* alpha-tantalum, He interstitial, lowest-energy state along the hop path: r²SCAN (remark: the same calculation in PBEsol missed its lab check) trace of the relaxation volume tensor 5.8 Å³
* m-hafnium oxide, defect pair of a Sr atom occupying a Hf lattice site and a Cu interstitial, lowest-energy structure taken separately for each charge: r²SCAN (remark: not checked against measurements) relaxation volume ΔV_rel of the 0 charge state 21.1 Å³
* alpha-Ti (space group P63/mmc), Nb on Ti's site next to a vacancy of Ti, in the lowest form on its migration path: RPBE (remark: a rival form or path lies close; the same calculation in PBEsol missed its lab check) trace of the relaxation volume tensor -5.8 Å³
* AlAs (aluminum arsenide), defect pair of a Si atom occupying an Al lattice site and a Si atom occupying an Al lattice site, lowest-energy structure taken separately for each charge: DD-r2SCAN (remark: not checked against measurements) relaxation volume ΔV_rel of the 0 charge state -5.3 Å³, minimum dE_f/dε over defect orientations for biaxial tensile strain in the (001) plane, charge state 0 11 meV/%, largest (most positive or least negative) strain derivative of the formation energy among defect orientations, (001) biaxial tension, q = 0 35 meV/%, strain derivative of the defect formation energy for uniaxial stress along [110] (tensile strain positive), charge state 0, minimum over defect orientations -22 meV/%, maximum ∂E_form/∂ε over orientations, uniaxial tension along [110] with lateral relaxation, charge state 0 37 meV/%
* AlN (aluminum nitride), defect pair of a Sc atom occupying an Al lattice site and an Y atom occupying an Al lattice site, lowest-energy structure taken separately for each charge: HSE (remark: not checked against measurements) relaxation volume ΔV_rel of the 0 charge state 19.2 Å³, slope of the defect formation energy versus biaxial strain in the (001) plane (tensile positive) for charge state 0 -494 meV/%, strain derivative of the defect formation energy for uniaxial stress along [100] (tensile strain positive), charge state 0, minimum over defect orientations -180 meV/%, maximum ∂E_form/∂ε over orientations, uniaxial tension along [100] with lateral relaxation, charge state 0 -173 meV/%
* hexagonal lanthanum oxide, defect pair of an Y atom occupying a La lattice site and an O interstitial, lowest-energy structure taken separately for each charge: r²SCAN (remark: not checked against measurements) relaxation volume in charge state -2 with the Fermi level at the valence band maximum 16.8 Å³, V_rel (q = -2, EF = CBM) 16.2 Å³, strain derivative of the defect formation energy, dE_f/dε, for biaxial tension in the (001) plane, q = -2, EF at the VBM -129 meV/%, strain derivative of the defect formation energy for uniaxial stress along [100] (tensile strain positive), charge state -2, EF at the VBM, minimum over defect orientations -31 meV/%, strain coefficient of the formation energy (tension positive) for uniaxial loading along [100] with free lateral relaxation, most positive over orientations, charge -2, Fermi level at EV -12 meV/%
* β-gallium oxide (space group C2/m, #12), defect pair of a Zn atom occupying a Ga lattice site and a H interstitial, lowest-energy structure taken separately for each charge: r²SCAN (remark: not checked against measurements) relaxation volume ΔV_rel of the 0 charge state 4.7 Å³, slope of the defect formation energy versus biaxial strain in the (001) plane (tensile positive) for charge state 0 -48 meV/%, strain coefficient of the formation energy for uniaxial stress along [100], tension positive, charge state q = 0 -17 meV/%
* GaN (gallium nitride), defect pair of a Ca atom occupying a Ga lattice site and a Fe atom occupying a Ga lattice site, lowest-energy structure taken separately for each charge: DD-r2SCAN (remark: not checked against measurements) relaxation volume ΔV_rel of the 0 charge state 10.9 Å³, slope of the defect formation energy versus biaxial strain in the (001) plane (tensile positive) for charge state 0 -271 meV/%, strain derivative of the defect formation energy for uniaxial stress along [100] (tensile strain positive), charge state 0, minimum over defect orientations -91 meV/%, maximum ∂E_form/∂ε over orientations, uniaxial tension along [100] with lateral relaxation, charge state 0 -91 meV/%
* zinc-blende GaAs (space group F-43m), Zn on Ga's site, in its lowest form at each charge: HSE relaxation volume in charge state -1 with the Fermi level at the valence band maximum -0.5 Å³, V_rel (q = -1, EF = CBM) -19.2 Å³, strain derivative of the defect formation energy, dE_f/dε, for biaxial tension in the (001) plane, q = -1, EF at the VBM 3 meV/%, dE^f/dε under [110] uniaxial tension, charge state -1, EF = EV 1 meV/%
* α-alumina, defect pair of a C atom occupying an O lattice site and a Hf atom occupying an Al lattice site, lowest-energy structure taken separately for each charge: DD-r2SCAN (remark: not checked against measurements) relaxation volume in charge state +1 with the Fermi level at the valence band maximum 14.8 Å³, V_rel (q = +1, EF = CBM) 22.9 Å³, strain derivative of the defect formation energy, dE_f/dε, for biaxial tension in the (001) plane, q = +1, EF at the VBM -400 meV/%, strain derivative of the defect formation energy for uniaxial stress along [100] (tensile strain positive), charge state +1, EF at the VBM, minimum over defect orientations -157 meV/%, strain coefficient of the formation energy (tension positive) for uniaxial loading along [100] with free lateral relaxation, most positive over orientations, charge +1, Fermi level at EV -126 meV/%
* monoclinic zirconia, defect pair of a Sr atom occupying a Zr lattice site and a H interstitial, lowest-energy structure taken separately for each charge: HSE (remark: not checked against measurements) relaxation volume in charge state -1 with the Fermi level at the valence band maximum 16.2 Å³, V_rel (q = -1, EF = CBM) 16.8 Å³, strain derivative of the defect formation energy, dE_f/dε, for biaxial tension in the (001) plane, q = -1, EF at the VBM -310 meV/%, dE^f/dε under [100] uniaxial tension, charge state -1, EF = EV -153 meV/%
* rutile tin dioxide, defect pair of a Ga atom occupying a Sn lattice site and a Nb atom occupying a Sn lattice site, lowest-energy structure taken separately for each charge: HSE (remark: not checked against measurements) relaxation volume in charge state +1 with the Fermi level at the valence band maximum -5.0 Å³, V_rel (q = +1, EF = CBM) 3.8 Å³
* MgO (space group Fm-3m), Na on Mg's site next to Ti on Mg's site, in its lowest form at each charge: DD-r2SCAN (remark: not checked against measurements) relaxation volume ΔV_rel of the 0 charge state 6.1 Å³
* AuAl2 (purple plague) (space group Fm-3m, #225), Ar diffusing interstitially, Ar kicks out Al and occupies its site en route, highest-energy saddle for three-dimensional diffusion, (2 Au + 4 Al)-coordinated Ar, host Al displaced off-site: r²SCAN (remark: rough, from a coarse k-mesh) trace of the relaxation volume tensor 25.0 Å³
* Si (silicon), defect pair of a substitutional Zn impurity and a H interstitial, lowest-energy structure taken separately for each charge: HSE relaxation volume ΔV_rel of the 0 charge state 10.6 Å³, minimum dE_f/dε over defect orientations for biaxial tensile strain in the (001) plane, charge state 0 -83 meV/%, largest (most positive or least negative) strain derivative of the formation energy among defect orientations, (001) biaxial tension, q = 0 -81 meV/%, strain derivative of the defect formation energy for uniaxial stress along [110] (tensile strain positive), charge state 0, minimum over defect orientations -70 meV/%, maximum ∂E_form/∂ε over orientations, uniaxial tension along [110] with lateral relaxation, charge state 0 -6 meV/%
* Ge (germanium), defect pair of a substitutional S impurity and an O interstitial, lowest-energy structure taken separately for each charge: DD-r2SCAN relaxation volume in charge state +1 with the Fermi level at the valence band maximum 18.1 Å³, V_rel (q = +1, EF = CBM) 25.9 Å³, lower bound over defect orientations of the formation energy change per unit tensile biaxial strain in the (001) plane, charge +1, Fermi level at VBM -121 meV/%, maximum dE_f/dε over defect orientations for biaxial tensile strain in the (001) plane, q = +1, EF at the VBM -102 meV/%, strain derivative of the defect formation energy for uniaxial stress along [110] (tensile strain positive), charge state +1, EF at the VBM, minimum over defect orientations -138 meV/%, strain coefficient of the formation energy (tension positive) for uniaxial loading along [110] with free lateral relaxation, most positive over orientations, charge +1, Fermi level at EV 19 meV/%
* zinc-blende boron arsenide, Cr atom occupying a B lattice site, lowest-energy structure taken separately for each charge: HSE (remark: not checked against measurements) relaxation volume ΔV_rel of the 0 charge state 16.0 Å³, minimum dE_f/dε over defect orientations for biaxial tensile strain in the (001) plane, charge state 0 -278 meV/%, largest (most positive or least negative) strain derivative of the formation energy among defect orientations, (001) biaxial tension, q = 0 -194 meV/%, strain derivative of the defect formation energy for uniaxial stress along [110] (tensile strain positive), charge state 0, minimum over defect orientations -205 meV/%, maximum ∂E_form/∂ε over orientations, uniaxial tension along [110] with lateral relaxation, charge state 0 -67 meV/%
* RuO2 (ruthenium dioxide) (space group P4_2/mnm, #136), fluorine trapped by the oxygen vacancy, F with 3 Ru and 1 O neighbors: r²SCAN (remark: run without spin, though r2SCAN would give the crystal moments; rough, from a coarse k-mesh) trace of the relaxation volume tensor 2.3 Å³
* rhombohedral perovskite lanthanum aluminate, defect pair of a F atom occupying an O lattice site and a Sr atom occupying a La lattice site, lowest-energy structure taken separately for each charge: r²SCAN (remark: rough, as the host's stress is far from linear; depends on the cell's size; not checked against measurements) relaxation volume ΔV_rel of the 0 charge state 0.4 Å³, slope of the defect formation energy versus biaxial strain in the (001) plane (tensile positive) for charge state 0 132 meV/%, strain derivative of the defect formation energy for uniaxial stress along [100] (tensile strain positive), charge state 0, minimum over defect orientations 28 meV/%, maximum ∂E_form/∂ε over orientations, uniaxial tension along [100] with lateral relaxation, charge state 0 33 meV/%
* quartz-type germanium dioxide, Al interstitial, lowest-energy state along the hop path: HSE (remark: not checked against measurements) relaxation volume in charge state +1 with the Fermi level at the valence band maximum 24.1 Å³, V_rel (q = +1, EF = CBM) 33.1 Å³
* 4H-silicon carbide, defect pair of a Be atom occupying a Si lattice site and a H interstitial, lowest-energy structure taken separately for each charge: DD-r2SCAN (remark: not checked against measurements) relaxation volume in charge state -1 with the Fermi level at the valence band maximum 2.9 Å³, V_rel (q = -1, EF = CBM) 2.4 Å³, strain derivative of the defect formation energy, dE_f/dε, for biaxial tension in the (001) plane, q = -1, EF at the VBM 35 meV/%, dE^f/dε under [100] uniaxial tension, charge state -1, EF = EV 14 meV/%
* cubic Y2O3 (space group Ia-3), interstitial He, in the lowest form on its migration path: HSE (remark: not checked against measurements) relaxation volume ΔV_rel of the 0 charge state 2.1 Å³
* α-quartz silica, defect pair of a C atom occupying a Si lattice site and a Hf atom occupying a Si lattice site, lowest-energy structure taken separately for each charge: HSE (remark: not checked against measurements) relaxation volume ΔV_rel of the 0 charge state -6.0 Å³, slope of the defect formation energy versus biaxial strain in the (001) plane (tensile positive) for charge state 0 16 meV/%, strain derivative of the defect formation energy for uniaxial stress along [100] (tensile strain positive), charge state 0, minimum over defect orientations -41 meV/%, maximum ∂E_form/∂ε over orientations, uniaxial tension along [100] with lateral relaxation, charge state 0 80 meV/%
* C (space group Fd-3m), N on C's site next to Sn on C's site, in its lowest form at each charge: DD-r2SCAN relaxation volume in charge state +1 with the Fermi level at the valence band maximum 16.1 Å³, V_rel (q = +1, EF = CBM) 17.0 Å³, strain derivative of the defect formation energy, dE_f/dε, for biaxial tension in the (001) plane, q = +1, EF at the VBM -845 meV/%, strain derivative of the defect formation energy for uniaxial stress along [110] (tensile strain positive), charge state +1, EF at the VBM, minimum over defect orientations -433 meV/%, strain coefficient of the formation energy (tension positive) for uniaxial loading along [110] with free lateral relaxation, most positive over orientations, charge +1, Fermi level at EV -403 meV/%
* Au (gold) (space group Fm-3m, #225), phosphorus replacing gold at the intrinsic stacking fault on the (111) plane: r2SCAN (VASP) relaxation volume Ω_rel in the bulk-like region distant from the fault 1.7 Å³
* zircon (ZrSiO4), C interstitial, lowest-energy state along the hop path: GGA-PBEsol (remark: a rival form or path lies close; not checked against measurements) relaxation volume in charge state -2 with the Fermi level at the valence band maximum 10.8 Å³, V_rel (q = -2, EF = CBM) 2.5 Å³
* sphalerite (zinc sulfide), Mg interstitial, lowest-energy state along the hop path: r²SCAN (remark: a rival form or path lies close; not checked against measurements) relaxation volume in charge state +2 with the Fermi level at the valence band maximum 26.4 Å³, V_rel (q = +2, EF = CBM) 45.2 Å³
* Si2N2O (space group Cmc21), C on N's site next to N on O's site, in its lowest form at each charge: HSE (remark: not checked against measurements) relaxation volume in charge state -1 with the Fermi level at the valence band maximum 9.0 Å³, V_rel (q = -1, EF = CBM) -0.3 Å³
* Al1 Au1 (space group P2_1/m, #11), defect pair of an O interstitial and a missing Al atom, vacant Al 2e position, closest neighbor Au 2.61 Å away, monoclinic angle β = 92°: r²SCAN (remark: only metastable, as the same atoms are lower as a pair) defect relaxation volume (240-site supercell) 4.6 Å³, minimum interatomic distance between the defect atom and Al 1.75 Å, separation between the O defect and the vacancy center 1.59 Å, Bader charge on the O point-defect atom -1.59 e
* Pt (platinum), defect pair of a substitutional Zn impurity and a vacancy, lowest-energy state along the hop path: GGA-PBEsol (remark: a rival form or path lies close; this method missed its lab check) trace of the relaxation volume tensor -8.5 Å³
* Al2 Ti1 (space group Cmmm, #65), defect pair of a N interstitial and a missing Al atom, vacancy on the 2d Al site, in a hole beside the vacant site, with the a axis shorter than b: r²SCAN defect relaxation volume (216-site supercell) 1.1 Å³, minimum interatomic distance between the defect atom and Al 1.93 Å, separation between the N defect and the vacancy center 2.10 Å, Bader charge on the N point-defect atom -2.48 e
* GaP (gallium phosphide), He interstitial, lowest-energy state along the hop path: GGA-PBEsol (remark: not checked against measurements) relaxation volume ΔV_rel of the 0 charge state 4.1 Å³